Within PBE0-D3(BJ)//ωB97X-D3(BJ), the gas-phase dissociative electron attachment e⁻ + GeMe(CF3) → GeMe⁻ + CF3 (remark: not checked against measurements) is found to have a thermodynamic energy threshold E_thr at 0 K of 1.80 eV. the gas-phase dissociative ionization e⁻ + α-terpinene → C10H15⁺ (SMILES C[C](C)C1=CC=C(C)CC1) + H + 2 e⁻ (parent molecule: 1-isopropyl-4-methyl-1,3-cyclohexadiene) was studied in r2SCAN-D4//ωB97X-D3(BJ), where its thermodynamic energy threshold E_thr at 0 K equals 9.04 eV. the gas-phase dissociative ionization e⁻ + GeEt4 → GeEt3 + C2H5⁺ + 2 e⁻ was studied in ωB97M-V//ωB97X-D3(BJ) (remark: not checked against measurements), where its thermodynamic energy threshold E_thr at 0 K equals 11.27 eV. Within r2SCAN-D4//ωB97X-D3(BJ), the gas-phase dissociative ionization e⁻ + nHexNH2 → CH3CH2CH2CH2CH2CH2 + NH2⁺ + 2 e⁻ (parent molecule: hexylamine) is found to have a thermodynamic energy threshold E_thr at 0 K of 14.34 eV. Within B2GP-PLYP-D3(BJ)//ωB97X-D3(BJ), the gas-phase dissociative electron attachment e⁻ + Ta(NtBu)H3 → Ta(NtBu)H2 + H⁻ (remark: not checked against measurements) is found to have a thermodynamic energy threshold E_thr at 0 K of 2.88 eV. the Cl⁻ + YCl₂(OH₂)⁺ ion-pair channel of gas-phase YCl₃(OH₂) under electron impact was studied in r2SCAN-D4//ωB97X-D3(BJ) (remark: not checked against measurements), where its thermodynamic energy threshold E_thr at 0 K equals 7.66 eV. Within CCSD(T)//ωB97X-D3(BJ), the gas-phase dissociative electron attachment e⁻ + OSiMe3 → SiMe3 + O⁻ (parent molecule: trimethylsiloxyl radical) (remark: not checked against measurements) is found to have a thermodynamic energy threshold E_thr at 0 K of 3.51 eV. the capture of a free electron by vapor-phase Si(SiH₃)Cl with dissociation to SiCl⁻ + SiH₃ was studied in PBE0-D3(BJ)//ωB97X-D3(BJ) (remark: not checked against measurements), where its thermodynamic energy threshold E_thr at 0 K equals 1.07 eV. Within B2GP-PLYP-D3(BJ)//ωB97X-D3(BJ), the gas-phase dissociative electron attachment e⁻ + AlF3(PMe3) → AlF3⁻ + PMe3 (remark: not checked against measurements) is found to have a thermodynamic energy threshold E_thr at 0 K of 0.65 eV. the gas-phase dissociative ionization e⁻ + GeMe2(NMe2) → GeMe(NMe2)⁺ + CH3 + 2 e⁻ was studied in ωB97M-V//ωB97X-D3(BJ) (remark: not checked against measurements), where its thermodynamic energy threshold E_thr at 0 K equals 9.29 eV. Within r2SCAN-D4//ωB97X-D3(BJ), dissociative electron capture by gaseous HOCl to give ClO + H⁻ (remark: not checked against measurements) is found to have a thermodynamic energy threshold E_thr at 0 K of 3.08 eV. the gas-phase dissociative ionization e⁻ + GeMe3(NCO) → GeMe3⁺ + NCO + 2 e⁻ was studied in ωB97M-V//ωB97X-D3(BJ) (remark: not checked against measurements), where its thermodynamic energy threshold E_thr at 0 K equals 10.76 eV. the gas-phase dissociative ionization e⁻ + InCl3(OMe2) → InCl2(OMe2) + Cl⁺ + 2 e⁻ was studied in PBE0-D3(BJ)//ωB97X-D3(BJ) (remark: not checked against measurements), where its thermodynamic energy threshold E_thr at 0 K equals 16.86 eV. the gas-phase ion-pair formation e⁻ + NbBr5 → NbBr4⁺ + Br⁻ + e⁻ was studied in r2SCAN-D4//ωB97X-D3(BJ) (remark: not checked against measurements), where its thermodynamic energy threshold E_thr at 0 K equals 6.36 eV. the NO⁺ + W(CO) + 2e⁻ fragmentation channel of gas-phase W(CO)(NO) under electron impact was studied in PBE0-D3(BJ)//ωB97X-D3(BJ) (remark: not checked against measurements; a ground state's spin is unsure), where its thermodynamic energy threshold E_thr at 0 K equals 13.05 eV. dissociative electron ionisation of an isolated HfOF₂ molecule into HfF₂⁺, atomic oxygen and 2 outgoing electrons was studied in ωB97M-V//ωB97X-D3(BJ) (remark: not checked against measurements), where its thermodynamic energy threshold E_thr at 0 K equals 14.50 eV. Within CCSD(T)//ωB97X-D3(BJ), the gas-phase ion-pair formation e⁻ + ZnCl(NMe2) → ZnCl⁻ + NMe2⁺ + e⁻ (remark: not checked against measurements; a ground state's spin is unsure; the ion is taken intact, though it has a lower isomer) is found to have a thermodynamic energy threshold E_thr at 0 K of 9.88 eV. the NH₂⁺ + AsH + 2e⁻ fragmentation channel of gas-phase AsH(NH₂) under electron impact was studied in r2SCAN-D4//ωB97X-D3(BJ) (remark: not checked against measurements), where its thermodynamic energy threshold E_thr at 0 K equals 13.74 eV. Within ωB97M-V//ωB97X-D3(BJ), neutral loss of OAc on electron ionization of gaseous Ru(OAc)₂ (products: Ru(OAc)⁺ + OAc + 2 e⁻) (remark: not checked against measurements) is found to have a thermodynamic energy threshold E_thr at 0 K of 11.94 eV. the O⁻ + ZrH⁺ ion-pair channel of gas-phase Zr(O)H under electron impact was studied in r2SCAN-D4//ωB97X-D3(BJ) (remark: not checked against measurements), where its thermodynamic energy threshold E_thr at 0 K equals 13.19 eV. the gas-phase dissociative ionization e⁻ + FeF(CO) → Fe(CO) + F⁺ + 2 e⁻ was studied in CCSD(T)//ωB97X-D3(BJ) (remark: not checked against measurements; a ground state's spin is unsure), where its thermodynamic energy threshold E_thr at 0 K equals 23.16 eV. the electron-induced loss of a singly charged chlorine cation from gas-phase GaCl₃(PH₃) leaving neutral GaCl₂(PH₃) and 2 free electrons was studied in ωB97M-V//ωB97X-D3(BJ) (remark: not checked against measurements), where its thermodynamic energy threshold E_thr at 0 K equals 17.32 eV. Within r2SCAN-D4//ωB97X-D3(BJ), the electron-induced loss of a singly charged chlorine cation from gas-phase GaCl₃(NH₃) leaving neutral GaCl₂(NH₃) and 2 free electrons (remark: not checked against measurements) is found to have a thermodynamic energy threshold E_thr at 0 K of 17.44 eV. Within r2SCAN-D4//ωB97X-D3(BJ), the electron-induced loss of a singly charged chlorine cation from gas-phase TeCl(SH) leaving neutral Te(SH) and 2 free electrons (remark: not checked against measurements) is found to have a thermodynamic energy threshold E_thr at 0 K of 15.62 eV.